Calculated properties

We ran r2SCAN on Ta-doped Σ7 (0001) twist grain boundary in hcp Ru (one solute per 1.33 nm² of boundary area) (remark: not checked against measurements) and found that its solute segregation energy at the fracture surface, lowest-energy site of both surfaces, relative to a substitutional site in bulk Ru (negative means attraction to the surface) is -0.46 eV.